| Crystal | System | Functional | Remark | Heat of solution ΔH_sol from the pure element [eV] |
|---|---|---|---|---|
| beta-dimolybdenum nitride | dilute limit of Ir doping | r²SCAN | it replaces Mo; with a chemical potential of 0.0 eV for the replaced atom | 1.42 |